| Compound | Case | Functional | Remark | ¹⁷O C_Q [MHz] |
|---|---|---|---|---|
| a-InGaZnO4 | O atom (bonded to 1 Ga and 2 Zn; 2.72 Å from the defect) at interstitial H (charge -1; as H on metal; nearest metals Ga at 1.6 Å, Zn at 2.9 Å, Ga at 3.2 Å, In at 3.2 Å and Ga at 3.3 Å) | HSE06 on r²SCAN geometries | such values missed their lab check; a learned potential made the glass; usually not the lowest form at this charge | 5.56 |